1. cubic Zn₂Si [Fm3̄m], (001) in-plane biaxial strain of +2%: PET-MAD-S 1.6 (machine-learned potential) energy relative to the unstrained cell 3.290 meV/atom, mean in-plane stress, positive in tension 1.659 GPa
2. ScGaAl2N4 [Cmmm], +1.5% uniaxial strain along [100], other dimensions held: TM energy relative to the unstrained cell 2.924 meV/atom, uniaxial stress, positive in tension 6.862 GPa
3. trigonal CsYHgF₆ [P312], under uniaxial strain of +2% in the [0001] direction: PBEsol energy relative to the unstrained cell 0.379 meV/atom, uniaxial stress, positive in tension 0.276 GPa
4. CdCN2 [R-3m], +0.75% uniaxial strain along [11-20]: BLYP energy relative to the unstrained cell 0.157 meV/atom, uniaxial stress, positive in tension 0.469 GPa
5. orthorhombic B₃N₂P [Imm2], (100)-plane biaxial strain: +3.6%, cell clamped out of plane: MACE-MPA-0 (machine-learned potential) energy relative to the unstrained cell 42.86 meV/atom, mean in-plane stress, positive in tension 23.34 GPa
6. monoclinic TaNO [C2/m], (100)-plane biaxial strain: +2.4%, cell clamped out of plane: r²SCAN+SOC energy relative to the unstrained cell 25.53 meV/atom, mean in-plane stress, positive in tension 11.99 GPa
7. Li5PS [P4/mmm], +0.8% uniaxial strain along [001]: rev-vdW-DF2 energy relative to the unstrained cell 0.168 meV/atom, uniaxial stress, positive in tension 0.477 GPa
8. rhombohedral titanium nitride bromide (TiNBr) [R3̄m], under uniaxial strain of -3% in the [112̄0] direction: r²SCAN+rVV10 energy relative to the unstrained cell 6.907 meV/atom, uniaxial stress, positive in tension -4.653 GPa
9. Al2Ga2SbAs3 [Pmm2], +1.5% biaxial strain in the (001) plane: MACE-MPA-0+D3(BJ) (machine-learned potential) energy relative to the unstrained cell 2.590 meV/atom, mean in-plane stress, positive in tension 1.113 GPa
10. orthorhombic MgPd₅ [Cmmm], (001) in-plane biaxial strain of +1.2%: PET-MAD-S 1.6 (machine-learned potential) energy relative to the unstrained cell 1.362 meV/atom, mean in-plane stress, positive in tension 1.104 GPa
11. orthorhombic ordered Mg₀.₈Zn₀.₂O [Immm], (010) in-plane biaxial strain of -3%: PBEsol energy relative to the unstrained cell 19.54 meV/atom, mean in-plane stress, positive in tension -11.65 GPa
12. magnesium aluminum oxide spinel, under uniaxial strain of -1% in the [110] direction: PBEsol energy relative to the unstrained cell 0.794 meV/atom, uniaxial stress, positive in tension -2.687 GPa
13. tetragonal Be₄CdTe₅ [I4̄m2], under uniaxial strain of +1.6% in the [001] direction: r2SCAN energy relative to the unstrained cell 1.365 meV/atom, uniaxial stress, positive in tension 1.111 GPa
14. VFeF6 [R-3], -2% biaxial strain in the (0001) plane: r2SCAN (remark: doubtful: the reference from which the result counts may be unsound) energy relative to the unstrained cell -26.87 meV/atom
15. LuNi2Si2 [I4/mmm], -1% uniaxial strain along [100]: PET-OMat-S (machine-learned potential) energy relative to the unstrained cell 0.800 meV/atom, uniaxial stress, positive in tension -1.747 GPa
16. tetragonal Pb₄SSe₂Te [P4/mmm], (001) in-plane biaxial strain of -1%: GFN1-xTB (tight binding) energy relative to the unstrained cell 4.974 meV/atom, mean in-plane stress, positive in tension -3.042 GPa
17. gamma-indium monoselenide [R3m], (0001) in-plane biaxial strain of +1.2%: LDA energy relative to the unstrained cell 1.925 meV/atom, mean in-plane stress, positive in tension 0.888 GPa
18. rhombohedral In₃Ga₄P₆As [R3m], (0001)-plane biaxial strain: +3%, cell clamped out of plane: GFN1-xTB (tight binding) energy relative to the unstrained cell 19.82 meV/atom, mean in-plane stress, positive in tension 4.133 GPa
19. monoclinic Ba₂SrCaS₄ [P2/m], +2.25% axial strain along [100] at fixed cross-section: PET-OMAD-S (machine-learned potential) energy relative to the unstrained cell 3.436 meV/atom, uniaxial stress, positive in tension 1.696 GPa
20. rhombohedral ordered Mg₀.₅Zn₀.₅Te [R3m], (0001) in-plane biaxial strain of +1.5%: PET-OMat-S (machine-learned potential) energy relative to the unstrained cell 3.062 meV/atom, mean in-plane stress, positive in tension 1.002 GPa
21. InAl2N3 [Imm2], +0.5% biaxial strain in the (010) plane: PBEsol energy relative to the unstrained cell 0.593 meV/atom, mean in-plane stress, positive in tension 1.813 GPa
22. hexagonal-diamond Ge [P63/mmc], -1% uniaxial strain along [1-100]: LDA energy relative to the unstrained cell 0.925 meV/atom, uniaxial stress, positive in tension -1.312 GPa
23. GaS [R-3m], +3.38% shear strain between [1-100] and [0001]: rev-vdW-DF2 energy relative to the unstrained cell 0.675 meV/atom, shear stress 0.270 GPa
24. monoclinic SnSe₂O₆ [P2₁/c], (100) in-plane biaxial strain of -2.4%: LDA energy relative to the unstrained cell 2.785 meV/atom, mean in-plane stress, positive in tension -1.347 GPa